{"formula": "ZrTiSe₂Te₂", "sg": "P3̄m1", "xc": "r2SCAN", "density of states within about 0.2 eV of the Fermi energy [states/eV per atom]": 0.461}
{"formula": "AgPtCuAl₅", "sg": "P4mm", "xc": "HSE06", "density of states within about 0.2 eV of the Fermi energy [states/eV per atom]": 0.249}
{"formula": "TiZn₂Al₅", "sg": "C2/m", "case": "ε_biax = +1% in the (010) plane", "xc": "optPBE-vdW", "density of states within about 0.2 eV of the Fermi energy [states/eV per atom]": 0.333}
{"formula": "Ti₄W₅", "sg": "P3̄m1", "case": "ε_biax = +2% in the (101̄0) plane", "xc": "PBEsol", "density of states within about 0.2 eV of the Fermi energy [states/eV per atom]": 1.382, "energy difference ΔE with respect to the unstrained lattice [meV atom⁻¹]": 9.346, "⟨σ∥⟩ (tension positive) [GPa]": 4.833}
{"formula": "AuSb", "sg": "P2₁/m", "xc": "BLYP", "density of states within about 0.2 eV of the Fermi energy [states/eV per atom]": 0.432, "avg. Fermi velocity vF [10⁵ m/s]": 10.31}
{"formula": "Ta₆V₂Pd", "sg": "Immm", "case": "uniaxial [010] strain of +0.5%", "xc": "PBEsol", "density of states within about 0.2 eV of the Fermi energy [states/eV per atom]": 0.870, "energy difference ΔE with respect to the unstrained lattice [meV atom⁻¹]": 0.277, "uniaxial stress (tension positive) [GPa]": 0.996}
{"formula": "W₂Ru₅", "sg": "R3̄m", "case": "+2.4% (0001) biaxial strain, out-of-plane dimension fixed", "xc": "vdW-DF3-opt1", "density of states within about 0.2 eV of the Fermi energy [states/eV per atom]": 1.189}
{"formula": "TaPd", "sg": "P4/nmm", "case": "ε_biax = -1.5% in the (001) plane", "xc": "HSE06", "density of states within about 0.2 eV of the Fermi energy [states/eV per atom]": 0.331, "avg. Fermi velocity vF [10⁵ m/s]": 7.385}
{"formula": "L12 Pt₃Sn", "case": "uniaxial [111] strain of +2%", "xc": "vdW-DF-cx", "density of states within about 0.2 eV of the Fermi energy [states/eV per atom]": 0.312, "avg. Fermi velocity vF [10⁵ m/s]": 2.955, "energy difference ΔE with respect to the unstrained lattice [meV atom⁻¹]": 4.274, "uniaxial stress (tension positive) [GPa]": 4.291}
{"formula": "Fe₉Ge", "sg": "C2/m", "case": "uniaxial [001] strain of +2.4%", "xc": "r2SCAN", "density of states within about 0.2 eV of the Fermi energy [states/eV per atom]": 0.406, "electron spin polarization in an energy window around EF [%]": -13.21, "largest on-site spin moment [μB]": 2.601}
{"formula": "Ti3GeO", "sg": "Pm-3m", "xc": "HSE06", "density of states within about 0.2 eV of the Fermi energy [states/eV per atom]": 0.462, "electron spin polarization in an energy window around EF [%]": -4.27, "largest on-site spin moment [μB]": 0.843}
{"formula": "TaMoIr₂Co₄", "sg": "Amm2", "xc": "mBEEF", "density of states within about 0.2 eV of the Fermi energy [states/eV per atom]": 0.413, "electron spin polarization in an energy window around EF [%]": 2.49, "largest on-site spin moment [μB]": 1.286}
{"formula": "RhCuIn3", "sg": "I4mm", "xc": "PBEsol", "density of states within about 0.2 eV of the Fermi energy [states/eV per atom]": 0.390}
{"formula": "Ag5CoAl4", "sg": "P4/mmm", "case": "on the lattice of Ir5CoAl4", "xc": "PBEsol", "density of states within about 0.2 eV of the Fermi energy [states/eV per atom]": 0.417, "electron spin polarization in an energy window around EF [%]": -45.24, "largest on-site spin moment [μB]": 1.188}
{"formula": "Pb₂TiTaO₆", "sg": "P4/mmm", "xc": "TPSS", "density of states within about 0.2 eV of the Fermi energy [states/eV per atom]": 0.303, "electron spin polarization in an energy window around EF [%]": 31.99, "largest on-site spin moment [μB]": 0.518}
{"formula": "Zr4W", "sg": "I4/m", "xc": "GAM", "density of states within about 0.2 eV of the Fermi energy [states/eV per atom]": 1.414}
{"formula": "Sc₂Ir₂Zn", "sg": "Immm", "case": "keeping the Sc₂Co₂Zn lattice", "xc": "PBEsol", "density of states within about 0.2 eV of the Fermi energy [states/eV per atom]": 0.578}
{"formula": "IrO₂", "sg": "P4₂/mnm", "case": "strained +2.25% in shear between [110] and [001]", "xc": "r2SCAN", "density of states within about 0.2 eV of the Fermi energy [states/eV per atom]": 0.473, "energy difference ΔE with respect to the unstrained lattice [meV atom⁻¹]": 1.959, "stress in shear [GPa]": 2.625}
{"formula": "Pd₂Au₃NiIn₃", "sg": "P6̄2m", "case": "P = 5 GPa", "xc": "PBEsol+SOC", "density of states within about 0.2 eV of the Fermi energy [states/eV per atom]": 0.392}
{"formula": "Ta₂Nb₅", "sg": "I4/mmm", "xc": "r2SCAN", "density of states within about 0.2 eV of the Fermi energy [states/eV per atom]": 1.388}
{"formula": "V2CrRuN4", "sg": "P3m1", "case": "-3.6% uniaxial strain along [1-100]", "xc": "LAK", "density of states within about 0.2 eV of the Fermi energy [states/eV per atom]": 0.557}
{"formula": "Mg2Cd3InCu2", "sg": "C222", "xc": "PBEsol", "density of states within about 0.2 eV of the Fermi energy [states/eV per atom]": 0.326}
{"formula": "AgCu₂", "sg": "Cmcm", "case": "strained +3% in shear between [100] and [010]", "xc": "AM05", "density of states within about 0.2 eV of the Fermi energy [states/eV per atom]": 0.300}
{"formula": "NbPd₂", "sg": "Immm", "case": "P = 12 GPa", "xc": "r²SCAN-L", "density of states within about 0.2 eV of the Fermi energy [states/eV per atom]": 0.585, "avg. Fermi velocity vF [10⁵ m/s]": 5.780}
{"formula": "Ga₃NBi₂", "sg": "P4/mmm", "xc": "HSE06", "density of states within about 0.2 eV of the Fermi energy [states/eV per atom]": 0.389}
{"formula": "Ba₂FePtO₆", "sg": "Fm3̄m", "xc": "r2SCAN", "density of states within about 0.2 eV of the Fermi energy [states/eV per atom]": 0.338, "electron spin polarization in an energy window around EF [%]": -91.28, "largest on-site spin moment [μB]": 3.958}
{"formula": "MoPt₃", "sg": "P6₃/mmc", "xc": "HSE06", "density of states within about 0.2 eV of the Fermi energy [states/eV per atom]": 0.510}
{"formula": "CuInSn", "sg": "C2/m", "case": "keeping the AuInSn lattice", "xc": "HSE06", "density of states within about 0.2 eV of the Fermi energy [states/eV per atom]": 0.425}
{"formula": "MnFe₃Si₄", "sg": "R3", "case": "ε_biax = -1.6% in the (0001) plane", "xc": "r2SCAN", "density of states within about 0.2 eV of the Fermi energy [states/eV per atom]": 0.551, "electron spin polarization in an energy window around EF [%]": -73.79, "largest on-site spin moment [μB]": 2.054}
{"formula": "Nb₅Fe", "sg": "P4/mmm", "xc": "TASK", "density of states within about 0.2 eV of the Fermi energy [states/eV per atom]": 0.921, "electron spin polarization in an energy window around EF [%]": 8.54, "largest on-site spin moment [μB]": 2.558}
{"formula": "UCuGa", "sg": "P6₃/mmc", "xc": "PBEsol", "density of states within about 0.2 eV of the Fermi energy [states/eV per atom]": 1.320, "electron spin polarization in an energy window around EF [%]": 45.51, "largest on-site spin moment [μB]": 1.950}
{"formula": "TiPt₂Al", "sg": "P4/mmm", "case": "keeping the TiCu₂Al lattice", "xc": "HSE12", "density of states within about 0.2 eV of the Fermi energy [states/eV per atom]": 0.476, "avg. Fermi velocity vF [10⁵ m/s]": 4.814}